K3ThU2O9 [P3m1] / r2SCAN+U shifted to the HSE06 gap / n_∞ 1.96 / ion-clamped dielectric constant 3.84 / optical constant n at 589 nm 2.01 / double refraction at long wavelengths 0.002 / refractive-index anisotropy at 589 nm 0.002 / Abbe value 27
CrPSe3S [C2/m] / r2SCAN+rVV10 shifted to the HSE06 gap / n_∞ 2.91 / ion-clamped dielectric constant 8.45 / optical constant n at 589 nm 3.66 / double refraction at long wavelengths 0.451 / refractive-index anisotropy at 589 nm 1.180 / absorption threshold for vertical transitions at α = 1 μm⁻¹ 1.88 eV